Task: estimate the BEEF-vdW on rescaled rev-vdW-DF2 geometries result for the Si-terminated C54 TiSi2(111) slab with N substituted at one Si site 0.6 Å below the surface (unit cell with a < b < c, N leaves the site during geometry optimization) (remark: the same calculation in rev-vdW-DF2 missed its lab check on pure metals; the clean surface is partly reconstructed; metastable, as a structure with a displaced host atom lies lower).
Answer: formation energy of substitutional N at the Si site relative to NH3(g) − 3/2 H2(g) and Si(s) 0.78 eV

Task: estimate the r2SCAN ΔSCF on r2SCAN+rVV10 geometries result for an O atom (in CH2O; bonded to C, and to 2 Mo of the surface) of the adsorbed product of the step OMe* → H2C=O* + H* (earlier: OMe is adsorbed alone) on bare Mo(110) (coverage 0.89 per nm²) (remark: the product may have lower forms).
Answer: E_B(O 1s) (E_F = 0, calibrated to one experimental line) 531.21 eV

Task: estimate the rev-vdW-DF2 result for the elementary step CO2* → CO* + O* on CO-precovered Ru(0001) (9.8 CO/nm²) (surface cell area 1.02 nm²) (remark: the barrier may be too high, as the path starts above the reactants' lowest state).
Answer: transition-state O–C bond length for the bond being broken 1.69 Å, imaginary frequency of the transition state (magnitude, rigid slab) 420 cm-1, net atomic Bader charges summed over the adsorbate in the transition state -0.74 e and ZPVE correction to the forward barrier height -0.07 eV

Q: What does scalar-relativistic Hartree-Fock give for an isolated pair of neutral K and Se atoms (lowest electronic state found, relative to the separate atoms) (remark: not checked against measurements)?
A: The interatomic potential at 1.1 Å is 83.32 eV, the interatomic potential at 1.2 Å is 55.86 eV, the interatomic potential at 1.3 Å is 38.01 eV, the interatomic potential at 1.4 Å is 26.44 eV, the interatomic potential at 1.5 Å is 18.88 eV and the interatomic potential at 1.6 Å is 13.81 eV.

Q: What does transition-state theory on HSE06-D3(BJ)//r2SCAN+rVV10 give for bis(dimethylamino)dimethylsilane adsorbed on W native oxide, modeled as a-WO3 with 4.1 OH/nm² (1.46 nm² supercell) (remark: not checked against measurements; one patch of a glass that a learned potential made)?
A: The log10 k_des (k_des in s⁻¹) for desorption of the intact molecule at 150 °C is 11.5.

Task: estimate the DFT-r2SCAN result for an unsupported nanowire of diameter 0.63 nm with its axis along [110], made of Ir [Fm-3m, #225] (periodic cell containing 6 atoms) (remark: the relaxation wasn't fully converged; magnetic here, unlike the bulk, perhaps spuriously; functionals differ widely on its moments).
Answer: density of states at the Fermi level 1.10 states/(eV atom)

Q: What does scalar-relativistic r2SCAN give for an isolated neutral Sr–In atom pair (lowest-energy state found, ratio of the interatomic potential to the unscreened nuclear repulsion) (remark: not checked against measurements)?
A: The V(r)/[Z₁Z₂e²/(4πε₀r)] at a separation of 0.7 Å is 0.0246, the V(r)/[Z₁Z₂e²/(4πε₀r)] at a separation of 0.8 Å is 0.0170, the V(r)/[Z₁Z₂e²/(4πε₀r)] at a separation of 0.9 Å is 0.0117, the V(r)/[Z₁Z₂e²/(4πε₀r)] at a separation of 1 Å is 0.00829, the V(r)/[Z₁Z₂e²/(4πε₀r)] at a separation of 1.1 Å is 0.00601 and the V(r)/[Z₁Z₂e²/(4πε₀r)] at a separation of 1.2 Å is 0.00444.

Q: What does ωB97M-V//ωB97X-D3(BJ) give for dissociative ionization of gaseous TaCl4(NC4H8) to TaCl4⁺ + NC4H8 + 2e⁻ by electron impact (ligand: pyrrolidino) (remark: not checked against measurements)?
A: The thermodynamic energy threshold E_thr at 0 K is 10.50 eV.

Task: estimate the r2SCAN+rVV10 result for the ligand transfer F* + SiCl(CH3)3 → Cl* + SiF(CH3)3, which hands Cl to a top La atom (originally bonded to 9 F) on LaF3(0001) surface (1.33 nm² surface cell) (remark: not checked against measurements).
Answer: reactant adsorption energy before reaction (negative means binding) -0.63 eV, energy of reaction between the separated reactants and the separated products -0.55 eV and reaction energy before product desorption, relative to the separated reactants -0.30 eV

Task: estimate the PBEsol + Boltzmann transport with a constant mean free path result for the lutetium ruthenium boride LuRuB4 [Pbam, #55] (relaxed using the r2SCAN functional, c the shortest axis and b the longest) (remark: the same calculation in r2SCAN missed its lab check).
Answer: ordinary low-field Hall coefficient R_H for B ∥ a at 295 K (negative for electrons) -6.01 ×10⁻¹⁰ m³/C, ordinary Hall coefficient for B ∥ b and ω_cτ ≪ 1 at 295 K (R_H < 0 for electrons) -7.33 ×10⁻¹⁰ m³/C, ordinary Hall coefficient R_0 in the low-field limit (T = 295 K, H ∥ c, negative for electrons) -7.59 ×10⁻¹⁰ m³/C and ordinary Hall effect (OHE) coefficient averaged over orientations at 295 K (weak field, negative for electrons) -6.98 ×10⁻¹⁰ m³/C

Q: What does ωB97X-D3(BJ) give for gaseous MoO(OC6H5)(OH)Br2?
A: The molecular dipole moment is 3.13 D.

Q: What does B2GP-PLYP-D3(BJ)//ωB97X-D3(BJ) give for the gas-phase ion-pair formation e⁻ + GaH(NMe2)2 → GaH(NMe2)⁺ + NMe2⁻ + e⁻ (remark: not checked against measurements)?
A: The thermodynamic energy threshold E_thr at 0 K is 9.28 eV.

Task: estimate the DFT-HSE06 result for Be replacing In (Be_In) in cubic In2O3 (24d Wyckoff site with 6 oxygen neighbors, average site–O distance 2.19 Å).
Answer: distance between Be and its nearest neighbor O in the +3 charge state 1.60 Å, off-center distance of the Be dopant, charge state +3 0.89 Å, distance between Be and its nearest neighbor O in the +2 charge state 1.65 Å, off-center distance of the Be dopant, charge state +2 0.70 Å, distance between Be and its nearest neighbor O in the +1 charge state 1.65 Å and off-center distance of the Be dopant, charge state +1 0.59 Å

Task: estimate the r2SCAN+rVV10 result for one H atom on free-standing graphene with a six-atom hole (one ring) (where it lands).
Answer: separation from the middle plane of the host sheet 0.00 Å, partial charge on H (Bader) 0.07 e, magnetic moment in the PAW sphere of H 0.00 μB, nearest-neighbour H(guest)–C(sheet) separation 1.09 Å, maximum displacement magnitude u_max among sheet atoms 0.06 Å and total spin moment M_s 1 μB

Q: What does scalar-relativistic r2SCAN give for an isolated neutral S–Pt atom pair (lowest electronic state found, head-on collision, vs. center-of-mass energy) (remark: not checked against measurements; lacks spin-orbit coupling, which matters here)?
A: The closest-approach distance at 1 eV is 1.603 Å, the closest-approach distance at 3 eV is 1.556 Å, the closest-approach distance at 10 eV is 1.444 Å, the closest-approach distance at 30 eV is 1.277 Å and the closest-approach distance at 100 eV is 1.047 Å.

Q: What does r2SCAN+rVV10 give for a vacuum-separated ZrO2 (111) slab containing 5 cation layers and constructed from the monoclinic structure (space group P21/c) (biaxially strained by -1.5%, no adsorbates) (remark: not checked against measurements)?
A: The layer-averaged bond length for cation layer 1 (layer 1 outermost, both faces averaged) is 2.107 Å, the layer-averaged bond length for cation layer 2 (layer 1 outermost, both faces averaged) is 2.129 Å and the layer-averaged bond length for cation layer 3 (layer 1 outermost, both faces averaged) is 2.130 Å.

Task: estimate the RPBE//rev-vdW-DF2 result for the reaction SiBr3Cl* → SiBr2Cl* + Br* on Si-terminated Mo3Si(110) (remark: DFT didn't follow the whole path).
Answer: TS energy vs. gas-phase reactant 0.63 eV

Q: What does DFT-r2SCAN give for Zr-doped InGaZnO4 (R3m, 4% of Ga sites, 4.9×10²⁰ cm⁻³) (Ga and Zn on separate crystal planes, periodically arranged neutral dopants, cell fixed to the undoped r2SCAN one, spin-orbit interaction omitted) (remark: not checked against measurements)?
A: The E_F − E_C (rigid-band approximation, undoped host at the same electron concentration) is 0.788 eV and the N(E_F) of the undoped host with rigid bands filled to the same electron concentration is 1.1e+21 per eV per cm³.

Task: estimate the r2SCAN+rVV10 result for wurtzite Al0.75Sc0.25N doped with 4.17% In on the cation sites (zero stress, single Al34Sc12In2N48 SQS, homogeneous polarization switching via the nonpolar h-BN-like phase) (remark: not checked against measurements).
Answer: energy barrier for polarization reversal 143.1 meV per formula unit, energy of the switched state relative to the initial state, with the dopant sites unchanged 7.0 meV per formula unit and spontaneous polarization P_s (half the switched charge along c) 117.4 μC/cm2

Q: What does HSE06-D3//r2SCAN+rVV10 give for HfBr4 adsorbed on silanol-terminated α-cristobalite SiO2(101), 4.9 single (non-geminal) silanols per nm² (molecular adsorbate, areal density 0.61 nm⁻²) (remark: the same calculation in r2SCAN+rVV10 missed its lab check)?
A: The energy of adsorption, negative when adsorption is favorable is -1.22 eV.

Task: estimate the PBE0-D3(BJ)//ωB97X-D3(BJ) result for gaseous Mo(O)Me⁺ (triplet, cation of: methyloxomolybdenum) (remark: the singlet is spin-contaminated, so the true gap is probably about twice this).
Answer: E_el(S = 0) − E_el(S = 1) 0.31 eV

Q: What does DFT-r2SCAN give for an O atom (bonded to 3 In and 1 Ga; 3.95 Å from the defect) at interstitial H (charge -1; as a hydroxyl; nearest metals Zn at 2.6 Å, In at 2.6 Å, In at 2.7 Å, Ga at 2.8 Å and Ga at 3.1 Å) in amorphous In-Ga-Zn oxide (In:Ga:Zn = 4:2:3) (remark: such values missed their lab check; a learned potential made the glass; it may ionize in a larger cell; metals trap two of the electrons, and in HSE06 such forms are almost never as stable as charge +1)?
A: The oxygen-17 quadrupolar coupling C_Q is 3.09 MHz and the electric field gradient asymmetry parameter is 0.86.

Q: What does transition-state theory on ωB97M-V//PBE0-D3(BJ) give for the gas-phase reaction Ge(NEtMe)4 + H2O → Ge(NEtMe)3(OH) + HNEtMe (remark: not checked against measurements; the barrier from the reactants' complex may be much higher)?
A: The log10 of the pseudo-first-order rate constant in s⁻¹ at 100 Pa of co-reactant and 200 °C is -6.0, the log10 of the pseudo-first-order rate constant in s⁻¹ at 100 Pa of co-reactant and 300 °C is -4.6 and the log10 of the pseudo-first-order rate constant in s⁻¹ at 100 Pa of co-reactant and 400 °C is -3.5.

Q: What does HSE06 on r2SCAN geometries give for an In atom (bonded to 6 O at 2.10 to 2.50 Å) in amorphous In-Ga-Zn oxide (In:Ga:Zn = 1:4:1) (defect-free, quenched sample 1) (remark: such values missed their lab check, which had only other elements; a learned potential made the glass)?
A: The ¹¹⁵In NQCC (C_Q) is -255 MHz.

Q: What does DD-r2SCAN give for P on O's site in monoclinic HfO2 [P21/c] (on the O site with 3 Hf neighbours at a mean 2.08 Å, net spin 0 μB at charge +7 and 1 μB at charge +6) (remark: it has rearranged away from the named sites; one charge is never the lowest (negative U); an unsure charge correction; such values missed their lab check)?
A: The E_em^vert (e⁻ capture, initial q = +7) is 1.69 eV and the vertical defect-to-conduction-band transition energy, initial charge +6 is 5.75 eV.

Task: estimate the scalar-relativistic r2SCAN result for an isolated neutral Y–Lu atom pair (μ < 0 if Lu is δ−, lowest-energy electronic solution found).
Answer: permanent dipole moment (PDM) at R = 2.4 Å -0.76 D and permanent dipole moment (PDM) at R = 2.6 Å -0.63 D

Task: estimate the DFT-r2SCAN result for an O atom (bonded to 2 In, 1 Ga and 1 Zn; to 2 In and 1 Ga without the defect; 3.04 Å from the defect) at interstitial H (charge -1; as a hydroxyl; nearest metals Ga at 2.5 Å, Ga at 2.5 Å, Zn at 2.6 Å, Zn at 3.0 Å and In at 3.3 Å) in InGaZnO4 with an amorphous structure (remark: such values missed their lab check; a learned potential made the glass; it may ionize in a larger cell; metals trap two of the electrons, and in HSE06 such forms are almost never as stable as charge +1; includes a lasting rearrangement of the glass).
Answer: oxygen-17 quadrupolar coupling C_Q -3.98 MHz and electric field gradient asymmetry parameter 0.30

Task: estimate the r2SCAN+rVV10 result for hydroxylated anatase TiO2(001) with 4.7 terminal OH/nm² after adsorption of 0.8 HCl/nm² (1.28 nm² surface cell) (remark: a rebuilt layer, which a real surface needn't reach).
Answer: avg. Bader partial charge prior to modification, surface O binding 1 added H -1.09 e, final-state mean Bader charge of surface oxygen bonded to 1 added H -1.21 e, average backbond length to Ti before the modification for surface O bound to 1 of the added H (intact backbonds only) 1.799 Å and post-modification average O–Ti back-bond distance (unbroken bonds) at surface O sites with 1 added H 1.872 Å

Q: What does PBE0-D3(BJ) give for the gas-phase reaction NbCl5 → NbCl4 + Cl (remark: not checked against measurements)?
A: The Δ_rH(298 K) is 281.9 kJ mol⁻¹ and the ΔS_rxn (298 K, 1 bar) is 150 J/(mol K).

Task: estimate the PBEsol on HSE06 geometries result for the Ta interstitial (Ta_i) in β-Si3N4 [P63/m, #176] (spin-1 center in the +1 charge state, symmetry close to S6).
Answer: total net spin on nitrogen atoms 0.42 electrons, total net spin on silicon atoms 0.18 electrons and total net spin on tantalum atoms 1.41 electrons

Task: estimate the ωB97M-V//ωB97X-D3(BJ) result for gaseous W(CO)2 (name: dicarbonyltungsten) (remark: the singlet is spin-contaminated, so the true gap is probably about twice this).
Answer: E_el(S = 0) − E_el(S = 1) 0.26 eV

Task: estimate the r2SCAN+rVV10 result for a tetragonal BaTiO3(001) thin film (space group P4mm) with aluminum (001) top and bottom electrodes shorted together (16 cation planes thick, ending in TiO2 below and BaO above, fcc Al strained to fit the film, abrupt single-domain model, polarized toward the top interface, polarity named as it started, planes counted from the interface that the polarization points away from) (remark: not checked against measurements; the film lost most of its polarization as it relaxed; an electrode reconstructed).
Answer: layer-averaged cation Bader charge (cation layer 13) 2.25 e, layer-averaged cation Bader charge (cation layer 14) 1.56 e, layer-averaged cation Bader charge (cation layer 15) 2.22 e and layer-averaged cation Bader charge (cation layer 16) 1.48 e